DFT results

Compound, Symmetry, Case, Functional, Ionization energy [eV]
CaZnOS, P63mc, "(10-10) surface, ending in half a plane of Zn2O2 over CaS, from the bulk band edges", HSE06, 5.95
orthorhombic Cu2ZnSiS4, -, "(010) facet, Cu2S2-terminated, with SiS beneath, from the bulk band edges", HSE06, 5.74
monoclinic CsAuCl4, "C2/c, No. 15", "(111) facet, Cl-terminated, with Cl, Cl, Cl and Cs beneath, from the bulk band edges", r2SCAN+rVV10, 7.43
triclinic CoPO3F·3H2O, "P-1, No. 2", "(11-1) facet, terminated by 2 H, with a half-occupied layer of O, a half-occupied layer of O and PO2FH2 beneath, from the bulk band edges", HSE06, 6.51